DFT results

We ran r2SCAN on Cl on O's site in amorphous In-Ga-Zn oxide (In:Ga:Zn = 3:2:1) (at an O site originally bonded to Ga at 1.88 Å, Zn at 1.98 Å, In at 2.36 Å, In at 2.58 Å) (remark: a learned potential made the glass; not checked against measurements; one site in one model) and found that its Fermi level, counted upwards from the conduction band minimum, at which the ion takes two electrons and parts into a neutral O vacancy and a distant ion (charge +1) is 1.20 eV.

When SiGe (F-43m) with Se on 6.25% of the Si sites (1.5×10²¹ cm⁻³) (ordered alloy, periodic array of neutral dopants, at the undoped r2SCAN lattice, site symmetry -43m, no spin-orbit coupling) is calculated with LAK on r2SCAN geometries (remark: not checked against measurements), the computed band gap of the pristine host is 1.112 eV.

When one Ne atom interacting with a free-standing 1H-WSe2 monolayer containing one V_Se on its top face (physisorbed on the top face, at its minimum) is calculated with r2SCAN+rVV10, the vertical height above the monolayer's mid-plane is 3.73 Å, the in-plane radial distance r from the defect center is 0.03 Å, the Bader net charge Q_Ne is -0.02 e, the distance from the guest Ne to the nearest W atom in the sheet is 4.08 Å, the distance from the guest Ne to the nearest Se atom in the sheet is 3.72 Å and the maximum displacement magnitude u_max among sheet atoms is 0.00 Å.

When one impact of a neutral 50 eV Ar atom on Si(100)-(2×1):F with one F per dimer Si atom (θ = 0°, impact point 0.1 Å from the uppermost Si atom, impact parameter 0.59 Å to an F at +1.5 Å and 0.10 Å to an Si at 0 Å relative to the top, T_s = 0 K) is calculated with r2SCAN molecular dynamics (remark: not checked against measurements; one trajectory, not a mean), the number of the slab's bonds left broken between the atoms that remain, after relaxing is 1 and the new-bond count of the slab between retained atoms, after relaxing is 1.